{"formula": "wurtzite AlN with Be on 12.5% of the cation sites and Hf on 12.5% of the cation sites", "case": "stress-free, one quasi-random Al36Be6Hf6N48 cell", "xc": "HSE06", "remark": "this method missed its lab check", "calculated bandgap (counting any defect levels) [eV]": 3.66}
{"formula": "rhombohedral ZnInGaO4", "sg": "R3m", "case": "La_Zn, ordered model, charge +1, no free-carrier scattering, 1e20 defects/cm³", "xc": "r2SCAN + T-matrix and Boltzmann transport", "remark": "this method missed its lab check on dopants that give free carriers; the defect's scattering is probably a little low; the real, disordered material conducts heat much less well", "average phonon-defect scattering rate at 0.5 THz due to force-constant changes only [ns⁻¹]": 0.28, "average phonon-defect scattering rate at 1 THz due to force-constant changes only [ns⁻¹]": 5.1, "average phonon-defect scattering rate at 1.5 THz due to force-constant changes only [ns⁻¹]": 71, "average phonon-defect scattering rate at 2 THz due to force-constant changes only [ns⁻¹]": 190, "average phonon-defect scattering rate at 3 THz due to force-constant changes only [ns⁻¹]": 82, "average phonon-defect scattering rate at 4 THz due to force-constant changes only [ns⁻¹]": 41}
{"formula": "O-deficient, Sm-doped monoclinic HfO2 (P21/c), 12.5% of cation sites holding Sm and 3.12% of O sites empty for charge neutrality", "case": "stress-free, one quasi-random Hf28Sm4O62 cell", "xc": "LDA", "remark": "not checked against measurements", "mean high-frequency relative permittivity": 4.88}
{"formula": "bare (0001) face of ruthenium", "case": "reaction [C2H3O2]* + HfCp(NMe2)3 → NMe2* + [C2H3O2]Hf(C5H5)(NMe2)2* (HfCp(NMe2)3 = (cyclopentadienyl)tris(dimethylamido)hafnium) at a full inhibitor layer of acetic acid (bound by AcOH → C2H3O2* + ½ H2; 7.6 per nm²), 1.57 nm² cell, gas at 10 Pa", "xc": "transition-state theory on optB88-vdW//r2SCAN+rVV10", "remark": "not checked against measurements; from a constrained structure, not a true saddle; the final products' energy is unknown; with estimated vibrations", "base-10 logarithm of the per-site net rate in s⁻¹ at 150 °C, assuming no competing reactions": -69.5, "base-10 logarithm of the per-site net rate in s⁻¹ at 250 °C, assuming no competing reactions": -57.6, "base-10 logarithm of the per-site net rate in s⁻¹ at 350 °C, assuming no competing reactions": -49.4}
{"formula": "thermal atomic layer deposition of Rh on Rh(211) using [RhCl(CO)2]2 and N2H4", "case": "doses: 10 Pa for 2 s then 100 Pa for 10 s, with 5 s purges", "xc": "a mean-field microkinetic model on optB88-vdW//rev-vdW-DF2 (worse than guessing on published processes)", "remark": "this model missed its lab check; every site acts as a step edge in the model; the model has no sink for the precursor's carbon, so any that stays limits growth; self-limited growth; growth may be false, as it's under a layer whose volatility is assumed", "net Rh atom uptake per ALD cycle at 100 °C [atoms/nm²]": 2.3}
{"formula": "diamond cubic Si", "sg": "Fd-3m", "case": "Sn on Si's site, neutral", "xc": "PBEsol (partly with r2SCAN force constants) + T-matrix and Boltzmann transport", "remark": "the same calculation in r2SCAN missed its lab check", "lattice thermal conductivity (LTC) with 1 × 10^17 defects/cm^3 at room temperature [W m⁻¹ K⁻¹]": 131, "κ_ph (T = 300 K, n_def = 1 × 10¹⁸ cm⁻³) [W m⁻¹ K⁻¹]": 126, "κ_lat(300 K) at a defect concentration of 1×10¹⁹ cm⁻³ [W m⁻¹ K⁻¹]": 107, "lattice contribution to the thermal conductivity at room temperature with 1 × 10²⁰ defects per cm³ [W m⁻¹ K⁻¹]": 63.9, "300 K lattice thermal conductivity at a defect density of 1E21 cm-3 [W m⁻¹ K⁻¹]": 23.3}
{"formula": "O-deficient, Al-doped monoclinic HfO2 (P21/c), 6.25% of cation sites holding Al and 1.56% of O sites empty for charge neutrality", "case": "clamped to the polar phase's (001) plane at -2% biaxial strain, in its own lowest orientation, one quasi-random Hf30Al2O63 cell", "xc": "HSE06 on r2SCAN+rVV10 geometries", "remark": "not checked against measurements", "calculated bandgap (counting any defect levels) [eV]": 5.57}
{"formula": "tetragonal MoSi2", "sg": "I4/mmm", "case": "Ta_Mo, rich limits set by the pure elements or spontaneous vacancies, ignoring other compounds", "xc": "r2SCAN", "remark": "not checked against measurements; may not be converged with the cell's size", "E_sol(Ta), Mo-rich, μ_Ta = E_bulk(Ta) [eV]": 0.40, "E_sol(Ta), Si-rich, μ_Ta = E_bulk(Ta) [eV]": -1.01}
{"formula": "C", "sg": "Fd-3m", "case": "Al on C's site, charge -1", "xc": "PBEsol", "d_Al–C (4 nearest C) [Å]": 1.77, "Al–C stretching force constant for the 4 nearest C neighbors [eV/Å²]": 27.3}
{"formula": "gas-phase dissociative ionization e⁻ + SnCl4(NMe3) → SnCl3(NMe3)⁺ + Cl + 2 e⁻", "xc": "B2GP-PLYP-D3(BJ)//ωB97X-D3(BJ)", "remark": "not checked against measurements", "thermochemical threshold at 0 K [eV]": 9.78}
{"formula": "gas-phase dissociative ionization e⁻ + Sr(allyl)2 → Sr(allyl) + allyl⁺ + 2 e⁻", "xc": "CCSD(T)//ωB97X-D3(BJ)", "remark": "not checked against measurements", "thermochemical threshold at 0 K [eV]": 10.49}
{"formula": "bare Mo(110)", "case": "C atom (in CO; bonded to O, and to 3 Mo of the surface) of the adsorbed product of the step CoCp(CO)2 → Co(C5H5)(CO)* + CO*, coverage 0.89 per nm²", "xc": "r2SCAN on r2SCAN+rVV10 geometries", "remark": "the product may have lower forms", "ground-state q_Bader(C) [e]": 0.02, "q_Bader(C) with the core hole (hole charge included) [e]": -0.56, "change in adsorbate Bader electron population from the ground state to the core-hole state (overestimates electron transfer)": 1.11}
{"formula": "Nb2O5 glass", "case": "reaction Nb-O + H2O → Nb-OH + H-O of one molecule with one Nb-O bond, at one 2 Å bond picked as typical, with the attacked Nb bonded to 6 O, and the leaving O to 2 Nb at an angle of 163° to the bond, in the product", "xc": "r2SCAN+rVV10", "remark": "a learned potential made the glass; other bonds change too; the attacked bond doesn't fully break", "QTAIM charge of the attacked Nb center [e]": 2.86, "Bader charge of the leaving oxygen [e]": -1.26, "q_Bader(O of the molecule) [e]": -1.29, "net atomic charge of the transferred H from Bader analysis [e]": 0.62}
{"formula": "EtSH adsorbed on bare α-Al2O3(0001)", "case": "coverage 0.73 per nm², intact", "xc": "r2SCAN+rVV10", "remark": "not checked against measurements", "adsorption energy (negative if bound) [eV]": -1.42}
{"formula": "ionizing collision of an electron with a free ReOF molecule producing ReO + F⁺ + 2e", "xc": "r2SCAN-D4//ωB97X-D3(BJ)", "remark": "not checked against measurements; a ground state's spin is unsure; lacks the spin-orbit correction", "thermochemical threshold at 0 K [eV]": 23.65}
{"formula": "an isolated pair of neutral Rh and Ag atoms", "case": "lowest electronic state found, spin-unrestricted", "xc": "scalar-relativistic Hartree-Fock", "remark": "unlike r2SCAN's", "number of excess majority-spin electrons at a distance of 0.45 Å": 8, "number of excess majority-spin electrons at a distance of 0.7 Å": 2, "number of excess majority-spin electrons at a distance of 1.2 Å": 4, "number of excess majority-spin electrons at a distance of 1.3 Å": 0.00, "number of excess majority-spin electrons at a distance of 1.4 Å": 2}